2H-WSe2 in P63/mmc, no. 194, Si incorporated on the W sublattice (Si_W), 1 out of 8
functional: PET-OMat-S+D3(BJ) (machine-learned potential)
ΔE_sub: 3.41 eV